According to r2SCAN+SOC, the (001) surface of Y5InTe4 [I4/m] (9.1 Å film) has an electron work function of 3.1 eV. According to r2SCAN, the monoclinic YZr<sub>5</sub>N<sub>6</sub> (010) surface [No. 12] (slab thickness = 4.9 Å) has an electron work function of 3.0 eV. According to LDA, CeCu2Si2(100) surface [I4/mmm, No. 139] (6.0-Å-thick slab) has an electron work function of 4.2 eV. At the r2SCAN level, the (010) surface of Y6Rh5Pd [Cmmm] (14.4 Å film) shows an electron work function of 3.5 eV. At the HSE06 level, the (11-20) surface of CaLaRh4In2 [P-6m2] (11.3 Å film) shows an electron work function of 3.5 eV. At the r2SCAN level, the tetragonal CaNbRh<sub>2</sub> (110) surface [No. 123] (slab thickness = 4.4 Å) shows an electron work function of 3.5 eV. At the MS1 level, the tetragonal Hf<sub>4</sub>FeGa (101) surface [No. 124] (slab thickness = 8.3 Å) shows an electron work function of 3.8 eV. According to PBEsol, the orthorhombic Y<sub>3</sub>Ni (001) surface [No. 62] (slab thickness = 9.4 Å) has an electron work function of 3.4 eV.